{"compound": "bare θ-TaN(0001), ending in Ta", "system": "ordered monolayer of the phosphonic acid C12H27O3P (R-PO(OH)2 → RPO3H* + ½ H2, R = dodecyl), 3.84 molecules per nm², 2 per cell", "method": "rev-vdW-DF2", "remark": "this kind of calculation missed its lab check; a head's P has sunk onto the metal, so it's no plain phosphonate; a packing with broken molecules is lower, so the layer may not last; a proton has passed between the heads, so the equation gives their average form", "adlayer thickness from the outermost atom of the uncoated surface to that of the adsorbates, disregarding hydrogen [Å]": 13.4}
{"compound": "HfO₂", "space_group": "Pca2₁, #29", "system": "silicon substitutional on hafnium neighboring a lanthanum substitutional on hafnium (Si_Hf–La_Hf), charge 0, spin 1/2, about C1 symmetry, nucleus: La with 8 O at 2.32 to 2.90 Å, part of the defect, 4.54 Å from the atom with the most spin", "method": "r2SCAN on HSE06 geometries", "remark": "a lower, rearranged state exists; the electron may be partly the host's own; the isotropic part lacks core polarization", "A_iso(¹³⁹La) [MHz]": 37.1, "b(¹³⁹La) (A∥ = a_iso + 2b) [MHz]": 10.2}
{"compound": "HF₂⁻-induced splitting of SiF₃-OSi(OH)₃ (SiO₂ model cluster) at its Si–O bond under aqueous conditions", "system": "4 additional explicit water molecules, 1 M etchant, associative mechanism", "method": "ωB97M-V/SMD//B3LYP-D4", "remark": "this method missed its lab check", "overall free-energy barrier ΔG‡ (25 °C, largest climb from the reactants or any earlier minimum) [kJ mol⁻¹]": 21.5, "log10 of the reaction rate per bond in 1/s from the Eyring equation at 25 °C with 1 M etchant": 9.0}
{"compound": "CH₄ adsorbed on graphite(0001)", "system": "intact molecule, surface coverage 0.77 nm^-2", "method": "r2SCAN+rVV10", "distortion energy of the surface on adsorption [eV]": 0.00, "E(adsorbate in adsorbed geometry) − E(relaxed free adsorbate) [eV]": 0.00, "interaction term of the adsorption energy, with adsorbate and surface in their deformed geometries [eV]": -0.15, "nonlocal dispersion contribution to the adsorption energy [eV]": -0.11, "change in zero-point vibrational energy on adsorption [eV]": 0.02, "top harmonic vibrational wavenumber of the adsorbate [cm-1]": 3146}
{"compound": "amorphous oxide with a metal composition of In:Ga:Zn = 3:2:1", "system": "In atom (bonded to 6 O; to 5 O without the defect; 2.41 Å from the defect) at an O vacancy (charge +2; the missing O was bonded to 1 In and 2 Ga; nearest metals Ga at 1.7 Å, In at 2.4 Å, Ga at 2.9 Å, Ga at 3.0 Å and In at 3.4 Å)", "method": "r²SCAN", "remark": "such values missed their lab check, which had only other elements; a learned potential made the glass; includes a lasting rearrangement of the glass", "C_Q (e²qQ/h) of ¹¹⁵In [MHz]": -148, "electric-field-gradient (EFG) asymmetry η": 0.45}
{"compound": "zinc-blende GaP", "space_group": "F-43m", "system": "Mg on Ga's site next to N on P's site, charge -1", "method": "r²SCAN", "remark": "such values missed their lab check, which had only other elements; one k-point can split like atoms by about 0.3 eV", "mean initial-state Ga 2p binding energy shift of 3 atoms at 2.5 Å from the defect centre, relative to the pristine crystal [eV]": 0.00, "mean initial-state P 2p binding energy shift of 3 atoms at 3.2 Å from the defect centre, relative to the pristine crystal [eV]": -0.89, "mean initial-state P 2p binding energy shift of 5 atoms at 3.8 Å from the defect centre, relative to the pristine crystal [eV]": -0.25, "mean initial-state Ga 2p binding energy shift of 5 atoms at 4.1 Å from the defect centre, relative to the pristine crystal [eV]": -0.41, "defect-induced change in the 2p binding energy of one phosphorus atom 4.5 Å from the center of the defect (initial-state model, relative to the perfect crystal) [eV]": -0.23, "mean initial-state P 2p binding energy shift of 2 atoms at 4.6 Å from the defect centre, relative to the pristine crystal [eV]": -0.23}
{"compound": "reaction Ru(C2H5)Cp(CO)* → Ru(C2H5)(CO)* + (Cp)* on Ru(10-15)", "method": "harmonic transition-state theory on rev-vdW-DF2", "remark": "this method missed its lab check on barriers; an adsorbate's ring lies on the surface, and has nearly left its metal; the barrier may be too low, as DFT didn't follow the whole path; the barrier may be far too high, as the path may not begin at the reactant's lowest pose", "decadic logarithm of the forward rate coefficient in s⁻¹ at 200 °C": 7.9, "decadic logarithm of the forward rate coefficient in s⁻¹ at 300 °C": 8.8, "decadic logarithm of the forward rate coefficient in s⁻¹ at 400 °C": 9.4}
{"compound": "an N dangling bond (backed by two Si) with added H near the interface of Si3N4 on the polar faces of Al0.25Ga0.75N", "system": "2.8 Å into the amorphous Si3N4 from interface 1, the metal face, (0001), of Al0.25Ga0.75N against Si3N4", "method": "HISS", "remark": "one site in one model; shallow levels aren't counted; a lower structure may be missing; the carrier is trapped on other atoms nearby", "stable charge state q at EF = EV (Al₀.₂₅Ga₀.₇₅N) [e]": 1, "q (EF at Al₀.₂₅Ga₀.₇₅N CBM) [e]": 0.00}
{"compound": "amorphous InGaZnO₄ with 6.9 OH/nm²", "system": "band of the rock of CH3 bonded to C (mixed with the C-C stretch of CH3 bonded to C; the 3rd highest in wavenumber of 4 such; 2 modes per cell) at the reacting site before the step O-AlMe(OiPr)* + H2O → O-Al(OH)(OiPr)* + CH4 (earlier: AlMe2(OiPr) monomer binds at O-H and loses Me as CH4), 1.2 nm² per periodic cell", "method": "rev-vdW-DF2", "remark": "not checked against measurements; one small patch, and a learned potential made the glass", "IR intensity per cell from the dynamic dipole normal to the surface [km/mol]": 0.7}
{"compound": "baddeleyite (ZrO₂)", "system": "scandium substitutional on zirconium neighboring a carbon substitutional on oxygen (Sc_Zr–C_O), 0 charge state, spin-1/2, at the O site with 3 Zr neighbors at an average distance of 2.09 Å, near-C1 symmetry", "method": "r2SCAN on HSE06 geometries", "remark": "this charge is never the stable one", "sum of C atomic spin populations [electrons]": 0.63, "sum of O atomic spin populations [electrons]": 0.23, "sum of Sc atomic spin populations [electrons]": 0.04, "sum of Zr atomic spin populations [electrons]": 0.09}
{"compound": "NbP", "space_group": "I4₁md, #109", "system": "freestanding 0.67 nm thick membrane with (100) surface orientation, made, thickness: 4 atomic layers, top-side adsorbate: ordered F at 2.6 atoms/nm², temperature: 300 K, transport direction: [010]", "method": "r²SCAN", "remark": "not checked against measurements", "width-normalised ballistic conductance for a chemical potential shift of -0.2 eV [G₀/nm]": 3.40, "width-normalised ballistic conductance for a chemical potential shift of -0.1 eV [G₀/nm]": 3.03, "width-normalised ballistic conductance for a chemical potential shift of +0.1 eV [G₀/nm]": 3.50, "width-normalised ballistic conductance for a chemical potential shift of +0.2 eV [G₀/nm]": 3.21}
{"compound": "uncovered (110) face of tungsten", "system": "band of the C-H stretch of CH bonded to two C and Ru (5 modes per cell) at the reacting site after the step RuCp2 → Ru(C5H5)* + C5H5*, 1.1 nm² per periodic cell", "method": "PBEsol", "remark": "the product may have lower forms", "average length of the bonds undergoing the stretching vibration [Å]": 1.091}
{"compound": "a-Ga-Zn-O (cation ratio Ga:Zn = 5:1)", "system": "O atom (bonded to 3 Ga; 3.83 Å from the defect) at an O vacancy with two H 2.7 and 4.2 Å away (charge +2; as one H on metal and a hydroxyl; the missing O was bonded to 3 Ga; the metals nearest to the vacant site are Ga at 2.0 Å, Ga at 2.1 Å, Ga at 2.4 Å, Ga at 2.8 Å and Ga at 3.4 Å)", "method": "r²SCAN", "remark": "not checked against measurements; a learned potential made the glass; without the cell's charged background, about 0.2 eV higher per unit of positive charge; with the core hole its sign may differ", "initial-state O 1s core-level shift (CLS) from the mean O binding energy in the defect-free film [eV]": 0.54, "initial-state ΔBE(O 1s) vs. the same atom without the defect [eV]": 0.06}
{"compound": "perovskite BaTiO₃ with 1 Mg and 2 Nb both substituting for Ti per 8 formula units", "system": "minimum-energy configuration among those examined, no residual stress, sp. gr. Cm", "method": "r2SCAN+rVV10", "remark": "not checked against measurements", "O character of the VBM": 0.98, "proportion of the conduction band edge derived from titanium states": 0.67, "proportion of the conduction band edge derived from niobium states": 0.22, "proportion of the conduction band edge derived from oxygen states": 0.10}
{"compound": "near-interfacial O_i defect in an a-Al₂O₃/a-SiO₂ stack", "system": "0.3 Å into the amorphous SiO2 from interface 2, bonded to 1 Al + 1 O + 1 Si at charge 0, bonded to 3 Al at charge -2", "method": "HISS", "remark": "one site in one model; its depth differs with its charge; the same calculation in HSE06 missed its lab check", "defect effective U parameter centered on charge state -1 [eV]": -0.85}
{"compound": "Al₃Ir", "space_group": "P6₃/mmc, #194", "system": "freestanding 1.94 nm thick membrane with (10-10) surface orientation, made, conduction along [1-210] at 300 K, 16 layers of atoms, each face ending in aluminum", "method": "RPBE on rescaled r2SCAN geometries", "remark": "not checked against measurements; partly reconstructed from the ideal cut", "width-normalised ballistic conductance for a chemical potential shift of -0.2 eV [G₀/nm]": 11.4, "width-normalised ballistic conductance for a chemical potential shift of -0.1 eV [G₀/nm]": 10.1, "width-normalised ballistic conductance for a chemical potential shift of +0.1 eV [G₀/nm]": 8.79, "width-normalised ballistic conductance for a chemical potential shift of +0.2 eV [G₀/nm]": 7.84}